Computed values

crystal & space group & method & K_0 [GPa] \\
\hline
triclinic Bi4SrO8 & P-1, No. 2 & r2SCAN & 37 \\